First-principles data

Within r2SCAN+rVV10, SrTiO3(001) (tetragonal, TiO2-terminated), starting from the bare surface, with 0.8 O per square nanometre exchanged for 2 Br apiece (A = 1.21 nm² per surface cell) is found to have a ⟨q_Bader⟩ before modification, surface Ti sites taking up 1 added Br of 2.29 e, a q_Ti from Bader analysis, averaged over surface Ti with 1 bonded added Br, after modification of 2.23 e, an avg. Ti-O back bond length, surface before modification, intact bonds, surface Ti with 1 added Br of 1.926 Å and a mean Ti–O back-bond length after modification, intact back bonds of surface Ti bonded to 1 added Br of 1.929 Å.

Within r2SCAN+rVV10, a rearranged form of hydroxylated hexagonal La2O3(0001), with OH, after replacing 7.5 OH per nm² by Br (1.20 nm² cell) (remark: a rebuilt layer, which a real surface needn't reach) is found to have a Bader charge before modification (mean), lifted surface La bonded to 2 added Br of 2.16 e, a mean Bader charge of lifted surface La bonded to 2 Br from the added atoms, after modification of 2.16 e, a La–O bond length before modification, averaged over the intact back bonds of raised surface La bonded to 2 added Br of 2.468 Å and a La–O bond length following modification, averaged over the intact back bonds of raised surface La bonded to 2 added Br of 2.379 Å.

Within r2SCAN+rVV10, the Si(111) surface, reconstructed (2×2) with adatoms and rest atoms and initially bare, after adsorbing 7.8 HCl per square nanometre (A = 1.53 nm² per surface cell) (remark: a rebuilt layer, which a real surface needn't reach) is found to have a mean Bader charge before the modification (lifted surface Si bonded to 2 Cl and 1 H of the added atoms) of -0.49 e, a mean Bader charge after the modification (lifted surface Si bonded to 2 Cl and 1 H of the added atoms) of 2.07 e, a mean length of the intact back bonds to Si before the modification (lifted surface Si bonded to 2 Cl and 1 H of the added atoms) of 2.389 Å and a mean length of the intact back bonds to Si after the modification (lifted surface Si bonded to 2 Cl and 1 H of the added atoms) of 2.368 Å.

Within r2SCAN+rVV10, initially bare ZrN(100), after adsorbing 1.2 S per nm² (0.84 nm² cell) is found to have a ⟨q_Bader⟩ before modification, surface Zr sites taking up 1 added S of 1.99 e, a q_Zr from Bader analysis, averaged over surface Zr with 1 bonded added S, after modification of 2.14 e, an avg. Zr-N back bond length, surface before modification, intact bonds, surface Zr with 1 added S of 2.268 Å and a mean Zr–N back-bond length after modification, intact back bonds of surface Zr bonded to 1 added S of 2.333 Å.

Within r2SCAN+rVV10, initially bare GaN(10-10) after substitution of 4.1 N per nm², each by 3 F (A = 0.99 nm² per surface cell) is found to have a ⟨q_Bader⟩ before modification, surface Ga sites taking up 1 added F of 1.67 e, a q_Ga from Bader analysis, averaged over surface Ga with 1 bonded added F, after modification of 1.74 e, an avg. Ga-N back bond length, surface before modification, intact bonds, surface Ga with 1 added F of 1.941 Å and a mean Ga–N back-bond length after modification, intact back bonds of surface Ga bonded to 1 added F of 1.904 Å.

Within r2SCAN+rVV10, initially clean monoclinic WO3(001) with 5.5 × 10¹⁴ O atoms per cm² replaced, each by 2 Cl atoms (A = 1.08 nm² per surface cell) (remark: a rebuilt layer, which a real surface needn't reach) is found to have a Bader charge before modification (mean), lifted surface W bonded to 5 added Cl of 3.12 e, a mean Bader charge of lifted surface W bonded to 5 Cl from the added atoms, after modification of 2.62 e, a W–O bond length before modification, averaged over the intact back bonds of raised surface W bonded to 5 added Cl of 1.873 Å and a W–O bond length following modification, averaged over the intact back bonds of raised surface W bonded to 5 added Cl of 1.751 Å.

Within r2SCAN+rVV10, the clean p(2×2)-reconstructed Ge(100) surface with asymmetric (buckled) dimers after uptake of 7.8 Cl atoms/nm² (A = 1.28 nm² per surface cell) (remark: a rebuilt layer, which a real surface needn't reach) is found to have a Bader charge before modification (mean), lifted surface Ge bonded to 3 added Cl of 0.03 e and a mean Bader charge of lifted surface Ge bonded to 3 Cl from the added atoms, after modification of 1.46 e.

Within r2SCAN+rVV10, initially clean α-Al2O3(1-102) after 1:2 replacement of oxygen by fluorine (6.6 O nm⁻² replaced) (A = 1.22 nm² per surface cell) (remark: a rebuilt layer, which a real surface needn't reach) is found to have a Bader charge before modification (mean), lifted surface Al bonded to 4 added F of 2.58 e and a mean Bader charge of lifted surface Al bonded to 4 F from the added atoms, after modification of 2.62 e.